* beta-Si₃N₄ [P6₃/m], Hᵢ-P(Si), charge -1, spin 1/2, about C1 symmetry, nucleus: P with 2 N at 1.74 to 1.76 Å, part of the defect and with the most spin: HSE06 (remark: this charge is never the stable one; the isotropic part lacks core polarization) isotropic ³¹P hyperfine coupling a 303 MHz, axial ³¹P hyperfine coupling b (A∥ = a + 2b) 274 MHz
* HfSiO₄ [I4₁/amd], P(Si) defect, charge -2, spin 1/2, about C1 symmetry, nucleus: P with 3 O at 1.66 to 1.80 Å and 1 Si at 2.44 Å, part of the defect and with the most spin: r2SCAN on HSE06 geometries (remark: this charge is never the stable one; the isotropic part lacks core polarization) isotropic ³¹P hyperfine coupling a 1908 MHz, axial ³¹P hyperfine coupling b (A∥ = a + 2b) 183 MHz
* zinc-blende InP [F4̄3m], Va(P)-Va(In), charge +1, spin 1/2, about Cs symmetry, nucleus: P with 3 In at 2.51 to 2.53 Å, 3.98 Å from the atom with the most spin, mean of 2 alike: PBEsol on HSE06 geometries (remark: the isotropic part lacks core polarization; in a test radical the isotropic part was over 25% off the all-electron value) isotropic ³¹P hyperfine coupling a 69.7 MHz, axial ³¹P hyperfine coupling b (A∥ = a + 2b) 12.5 MHz
* zinc-blende GaP, O(P) defect, charge 0, spin 1/2, about C3v symmetry, nucleus: P with 4 Ga at 2.35 to 2.36 Å, 2.36 Å from the atom with the most spin, mean of 3 alike: PBEsol on HSE06 geometries (remark: the isotropic part lacks core polarization; in a test radical the isotropic part was over 25% off the all-electron value) isotropic ³¹P hyperfine coupling a 56.1 MHz, axial ³¹P hyperfine coupling b (A∥ = a + 2b) 11.9 MHz
* alpha-quartz SiO₂, P(Si) defect, charge 0, spin 1/2, about C2 symmetry, nucleus: P with 4 O at 1.59 to 1.67 Å, part of the defect and with the most spin: PBEsol on HSE06 geometries (remark: this charge is never the stable one; the isotropic part lacks core polarization; in a test radical the isotropic part was over 25% off the all-electron value) isotropic ³¹P hyperfine coupling a 3002 MHz, axial ³¹P hyperfine coupling b (A∥ = a + 2b) 120 MHz
* 4H-SiC, Oᵢ-P(Si), 4H polytype, charge 0, spin 1/2, on the hexagonal site of Si, about Cs symmetry, nucleus: P with 1 O at 1.59 Å and 3 C at 1.81 to 1.83 Å, part of the defect and with the most spin: HSE06 (remark: this charge is never the stable one; the isotropic part lacks core polarization) isotropic ³¹P hyperfine coupling a 472 MHz, axial ³¹P hyperfine coupling b (A∥ = a + 2b) 90.7 MHz
* corundum (Al₂O₃), P(O) defect, charge 0, spin 1/2, about C2 symmetry, nucleus: P with 4 Al at 2.12 to 2.24 Å, part of the defect and with the most spin: PBEsol on HSE06 geometries (remark: the isotropic part lacks core polarization; in a test radical the isotropic part was over 25% off the all-electron value) isotropic ³¹P hyperfine coupling a 116 MHz, axial ³¹P hyperfine coupling b (A∥ = a + 2b) 253 MHz
* wurtzite GaN [P6₃mc], Fᵢ-P(N), charge 0, spin 1/2, about Cs symmetry, nucleus: P with 1 F at 2.07 Å and 4 Ga at 2.25 to 2.35 Å, part of the defect and with the most spin: DD-PBE0 on HSE06 geometries (remark: this charge is never the stable one; the isotropic part lacks core polarization) isotropic ³¹P hyperfine coupling a 180 MHz, axial ³¹P hyperfine coupling b (A∥ = a + 2b) 166 MHz